| Formula | Space group | Case | Method | Remark | Surface energy per unit area [J/m^2] | observed |
|---|---|---|---|---|---|---|
| wurtzite MgTe | P63mc | (10-10) surface, 11.9 Å film | PET-OMat-S (machine-learned potential) | - | 0.3 | - |
| GeSi₂C₂Sn | P3m1 | (11-20) face, 7.0 Å thick | PBEsol | - | 1.1 | - |
| RuNiGe2 | P21/m | (001) surface, 18.9 Å film | PET-OMat-S (machine-learned potential) | - | 1.4 | - |
| Na2CoFeF6 | C2/m | (110) surface, 8.9 Å film | PET-OMat-S (machine-learned potential) | - | 0.6 | - |
| yttrium oxide | R-3c | (0001) face, 5.0 Å thick | PET-OMat-S (machine-learned potential) | - | 1.2 | Y2O3 (cubic, Ia-3): mean surface energy = 1.66 J/m² (surface enthalpy) |
| Sr₂HfTiO₆ | I4/m | (100) face, 5.7 Å thick | PBE+U | doubtful: it includes the strain energy of another functional's geometry | 1.1 | - |
| TiIrSi₂ | P2₁/m | (010) face, 8.0 Å thick | PET-MAD-S 1.6 (machine-learned potential) | - | 1.4 | - |
| AuSn₂ | Fm-3m | (111) face, 7.7 Å thick | WC | doubtful: it includes the strain energy of another functional's geometry | 0.4 | - |
| InAlGa₂P₄ | Cm | (010) face, 4.0 Å thick | PBE | - | 0.5 | - |
| lanthanum silver oxysulfide | P4/nmm | (100) face, 4.0 Å thick | PET-OMAD-S (machine-learned potential) | - | 0.5 | - |
| TiNbGeSi₃ | C2 | (100) face, 8.4 Å thick | r2SCAN | - | 1.9 | - |
| scheelite strontium tungstate | I4₁/a | (001) face, 11.8 Å thick | PBEsol | - | 0.5 | - |
| B2 MgAu | - | (110) face, 18.7 Å thick | PBE | - | 0.8 | - |
| Sb4Se3Te3 | C2/m | (010) surface, 4.2 Å film | WC | doubtful: it includes the strain energy of another functional's geometry | 0.3 | - |
| rock-salt InN | Fm-3m | (110) surface, 21.4 Å film | PBE | doubtful: it includes the strain energy of another functional's geometry | 1.4 | - |
| MgPb₄SnS₆ | P2/m | (110) face, 7.2 Å thick | PBE | - | 0.3 | - |
| HfVSi | P4/nmm | (100) face, 9.1 Å thick | PBEsol | - | 2.8 | - |
| NaBiTe2 | R-3m | (11-20) surface, 6.8 Å film | PBE | - | 0.4 | - |
| InGaN₂ | P3m1 | (11-20) face, 8.4 Å thick | LDA | doubtful: it includes the strain energy of another functional's geometry | 1.5 | - |
| body-centered cubic niobium | - | (110) face, 18.7 Å thick | PBEsol | doubtful: it includes the strain energy of another functional's geometry | 2.3 | Nb (Im-3m): mean surface energy = 2.1 J/m² (high temperature, near melting point) |
| hcp copper | - | (0001) face, 12.6 Å thick | PW91 | doubtful: it includes the strain energy of another functional's geometry | 1.5 | Cu (Fm-3m): mean surface energy = 1.67 J/m² (near melting point) |
| TiMoC | P3m1 | (11-20) surface, 6.0 Å film | PET-OMat-S (machine-learned potential) | - | 3.0 | - |
| rutile molybdenum dioxide | - | (100) face, 11.5 Å thick | PBE | doubtful: it includes the strain energy of another functional's geometry | 1.4 | - |
| Al₅As₂Sb₃ | I-4m2 | (100) face, 6.3 Å thick | MACE-MPA-0 (machine-learned potential) | - | 0.5 | - |
| MgCdAsCl | P3m1 | (11-20) face, 8.8 Å thick | r2SCAN+D3(BJ) | doubtful: it includes the strain energy of another functional's geometry | 0.3 | - |
| CoAg | P-6m2 | (11-20) surface, 8.1 Å film | PBE | - | 0.9 | - |
| CaCd₂C₃N₆ | C2/m | (010) face, 5.3 Å thick | SCAN | doubtful: it includes the strain energy of another functional's geometry | 0.6 | - |
| rock-salt lead selenide | Fm-3m | (110) face, 11.0 Å thick | CHGNet 0.3.0 (machine-learned potential) | - | 0.2 | - |
| silver sulfide | P4₃2₁2 | (100) face, 8.9 Å thick | r2SCAN+SOC | doubtful: it includes the strain energy of another functional's geometry | 0.3 | - |
| C49-titanium disilicide | - | (001) face, 8.9 Å thick | PET-OMAD-S (machine-learned potential) | - | 1.9 | - |
| CoNiAs₂ | P-3m1 | (11-20) face, 3.6 Å thick | PBEsol | doubtful: it includes the strain energy of another functional's geometry | 0.8 | - |
| Cd₃S₂Se | P-3m1 | (11-20) face, 3.9 Å thick | PBEsol | - | 0.5 | - |